Computed values

Formula & Space group & Functional & Result & measured \\
\hline
VNbO$_4$ & Cmmm, #65 & GGA-PBE & density ρ 5.159 g cm⁻³; mean nearest-neighbor separation 2.000 Å; length of lattice vector a 6.624 Å; lattice constant b 6.731 Å; unit cell dimension c 3.001 Å; average distance from the Nb site to its 6 nearest neighbors 2.011 Å & - \\
HfSSe & P3m1, #156 & PBE+D3(BJ) & density ρ 7.008 g cm⁻³; mean nearest-neighbor separation 2.579 Å; length of lattice vector a 3.657 Å; unit cell dimension c 5.924 Å; average distance from the Hf site to its 6 nearest neighbors 2.601 Å & - \\
ordered Cd$_{0.5}$Hg$_{0.5}$Te & P3m1, #156 & GGA-PBE & density ρ 6.442 g cm⁻³; mean nearest-neighbor separation 2.873 Å; length of lattice vector a 4.690 Å; unit cell dimension c 7.688 Å; average distance from the Hg site to its 4 nearest neighbors 2.880 Å & - \\
body-centered cubic Li & - & GGA-PBE & density ρ 0.570 g cm⁻³; mean nearest-neighbor separation 2.972 Å; length of lattice vector a 3.432 Å; average distance from the Li site to its 8 nearest neighbors 2.972 Å & density = 0.534 g/cm³ (specific gravity), a = 3.5 Å (bcc, 298 K) \\